Calculated properties

Crystal & Symmetry & Method & Result & measured \\
\hline
Ni3Sb & Pmmn & PBE & density 9.52 g/cm³; energy above competing phases 7 meV/atom; cohesive energy 4.37 eV/atom; states at Fermi level 0.78 per eV per atom & - \\
Ba$_2$LaSbO$_6$ & #148 & r2SCAN & density 6.48 g/cm³; energy above competing phases -78 meV/atom; cohesive energy 5.60 eV/atom & - \\
BAsO3 & Pbcm & r2SCAN & density 3.50 g/cm³; energy above competing phases 58 meV/atom; cohesive energy 5.36 eV/atom & - \\
CsNaCdO2 & P21/c & r2SCAN & density 5.18 g/cm³; energy above competing phases 38 meV/atom; cohesive energy 2.98 eV/atom & - \\
chromous fluoride & #14 & r2SCAN+rVV10 & density 3.90 g/cm³; cohesive energy 4.55 eV/atom & density = 3.79 g/cm³ (298 K), cohesive energy = 4.75 eV per atom (heats of formation) \\
Ba$_2$TiOF$_6$ & #9 & r2SCAN & density 4.89 g/cm³; energy above competing phases 7 meV/atom; cohesive energy 5.67 eV/atom & - \\
lithium metaborate & #14 & PBE & density 2.09 g/cm³; energy above competing phases -10 meV/atom; cohesive energy 5.91 eV/atom & density = 2.18 g/cm³ \\
SrLaFeO$_4$ & #129 & r2SCAN+U & density 6.00 g/cm³; energy above competing phases -16 meV/atom & - \\